Calculated properties

Compound, Theory, Remark, Hopping diffusion barrier along the second easiest direction [eV]
"a single Al adatom on bare NiSi(010), in the setting Pnma, whose b is the shortest axis", r2SCAN+rVV10, "this method missed its lab check on barriers; probably depends on the cell's size; the thin slab distorts; the surface is metastable, as it has a lower form", 1.419